Calculated properties

## cubic NbGaF₆ (No. 225), (001) face, 4.5 Å thin film
HSE results
calculated bandgap: 5.1 eV

## Sr₄Mg₃Ag, thin film exposing the (110) face, roughly 11 angstroms thick, using the ordered phase's crystallographic axes
HSE results
work function: 2.8 eV

## monoclinic Sc₆CN₂ (No. 12), (100) face, 20.6 Å thin film
HSE results
calculated bandgap: 0.0 eV

## cubic Ti₃Ni (No. 223), Zn substituting for Ni (ZnNi), 1 out of 8
BEEF-vdW results
D(E) averaged from about 0.4 eV below to about 0.4 eV above E_F: 1.376 states/eV per atom

## rhombohedral Zn₈Se₄Te₃S (No. 160)
B1WC results
calculated bandgap: 1.6 eV

## orthorhombic Zr₂Ir₂SiGe (No. 31)
SevenNet-0 (machine-learned potential) results
V/N: 17 Å³ per atom

## Rb2NiBr5 (I4mm)
GGA-PBEsol results
maximum site-projected spin moment: 0.650 μB

## rhombohedral MgLaSc₂Pd₄ (No. 166)
r2SCAN+SOC results
D(E) averaged from about 0.4 eV below to about 0.4 eV above E_F: 0.612 states/eV per atom

## RuIr (P-3m1)
GGA-PBEsol results
ΔH_f: 0.0 eV atom⁻¹

## orthorhombic Ag₃BiTe₄ (No. 31)
PET-MAD-S 1.6 (machine-learned potential) results
V/N: 34 Å³ per atom

## tetragonal MgTiZn₆ (No. 123), neutral antisite Mg on the Ti sublattice (MgTi), 32-atom supercell
r²SCAN results
D(E) averaged from about 0.4 eV below to about 0.4 eV above E_F: 0.424 states/eV per atom

## rhombohedral Ba₃V₂O₈ (No. 166), As substituting for O (As_{O}) (5-fold site), 1 out of 16
r²SCAN results
total magnetization of the cell: 1 μB
maximum site-projected spin moment: 0.376 μB

## tetragonal VRu₃Si₂ (No. 123), (110) face, 8.2 Å thin film
GGA-PBEsol results
⟨d_NN⟩: 2.473 Å
slab thickness d between the centres of the outermost atoms: 6.354 Å
minimum nearest-neighbour distance: 2.418 Å

## Ag2HfCl6 (P-31m), sheet, 4 layers
HSE06+D3 results
calculated lowest direct bandgap: 4.157 eV

## Y4N2Br3Cl3 (Cm)
GGA-PBEsol results
ΔH_f: -2.1 eV atom⁻¹

## orthorhombic Sc₂Cu₂Sn (No. 65), (110) face, 3.9 Å thin film
GGA-PBEsol results
work function: 3.5 eV

## orthorhombic TiTa₆W₅ (No. 71), (001) face, 20.5 Å thin film
HISS results
calculated bandgap: 0.0 eV

## Rh5CuAl6 (Immm)
SevenNet-l3i5 (machine-learned potential) results
lowest ω_opt(Γ) (< 0 if imaginary): 82.33 cm^-1

## monoclinic MgCu₂SiSSe₃ (No. 8), (010) face, 4.0 Å thin film
GGA-PBEsol results
conduction band minimum below the vacuum level: 3.4 eV

## monoclinic Na₂Li₂RuO₄ (No. 12), Zn substituting for Li (ZnLi), 1 out of 6
r²SCAN results
remark: not the ground state
total magnetization of the cell: 5 μB
maximum site-projected spin moment: 1.095 μB

## Cu8P (I4/mmm), neutral P-on-Cu antisite (next to 10 Cu and 2 P), 27-atom cell
r²SCAN results
mean radial shift ⟨Δr⟩ of the defect's first neighbours (negative if inward): 0.023 Å
maximum change in position of a host atom: 0.236 Å

## monoclinic Sr₂ZnNBi (No. 11), (010) face, 6.3 Å thin film
GGA-PBEsol results
γ_surf: 0.8 J/m²

## orthorhombic RbBeF₃ (No. 19), (001) face, 12.5 Å thin film
SCAN+rVV10 results
conduction band minimum below the vacuum level: 0.5 eV

## tetragonal TaWGe₂Si₂ (No. 123)
DFT-LDA results
D(E) averaged from about 0.4 eV below to about 0.4 eV above E_F: 0.252 states/eV per atom

## monoclinic Cd₆S₅Se (No. 8)
r²SCAN results
ΔH_f: -0.8 eV atom⁻¹

## tetragonal ScRu₂P₂ (No. 139), neutral Ar in an interstitial position (Arᵢ), 25-atom supercell
r²SCAN results
maximum change in position of a host atom: 0.509 Å

## α-Sr₂VO₄, K substituting for Sr (K_{Sr}), 1 out of 10
HSEsol results
total magnetization of the cell: 4 μB
maximum site-projected spin moment: 0.811 μB

## hexagonal Ta₂Ni₃Al (No. 194), (101̄0) face, 12.6 Å thin film
r²SCAN results
γ_surf: 2.8 J/m²

## monoclinic K₂Ge₂F₄ICl (No. 6)
GGA-PBEsol results
remark: doubtful
electron band mass: 0.39 m_0

## tetragonal AgZn₄ (No. 139), (101) face, 8.2 Å thin film
HSE results
D(E) averaged from about 0.2 eV below to about 0.2 eV above E_F: 0.293 states/eV per atom

## hexagonal LaAuSi (No. 187), (112̄0) face, 4.3 Å thin film
MS1 results
remark: doubtful: it includes the strain energy of another functional's geometry
γ_surf: 1.3 J/m²

## orthorhombic ZnSiAsP (No. 24)
GW (G0W0 from HSE06) results
calculated bandgap: 2.0 eV